Li2CN2 (space group I4/mmm, #139), (001)-plane biaxial strain: -1%
functional: r2SCAN meta-GGA
hole effective mass (harmonic mean over directions): 1.134 m0
elastic strain energy: 0.687 meV atom⁻¹
mean biaxial stress (tension positive): -0.723 GPa

Ac2HfN2S2 (space group I4/mmm), +3% uniaxial strain along [001]
functional: r2SCAN meta-GGA
elastic strain energy: 7.254 meV atom⁻¹
stress along the uniaxial loading direction (positive for tension): 3.651 GPa

Mo4CoPt2Ni (space group Amm2)
functional: r2SCAN meta-GGA
theoretical density: 13.11 g/cm³
nearest-neighbor distance averaged over all atoms: 2.667 Å
unit cell dimension a: 4.406 Å
b-axis lattice constant: 5.425 Å
cell length c: 9.448 Å
mean Co-site bond distance (CN = 12): 2.704 Å

Sc2SnTeSe4 (space group P1)
functional: OFR2
hole effective mass (harmonic mean over directions): 1.026 m0

HfSiGe2O8 (space group P-1, #2), ordered P-1 structure with 67% unlike-atom pairs
functional: DFT (PBEsol)
total energy minus that of the C2/m configuration in which 67% of pairs are unlike: 19.32 meV atom⁻¹

double perovskite CoFeLa2O6 (space group R-3, #148)
functional: SCAN
magnetic moment: 0.50 μB/atom

Sn3Ca8GeP8 (space group P1, #1)
functional: PET-OMat-S (machine-learned potential)
lowest zone-center optical phonon frequency (negative if imaginary): 47.95 cm-1

TaNbN2 (space group Imm2)
functional: r2SCAN meta-GGA
longest N bond length in the first coordination shell: 2.233 Å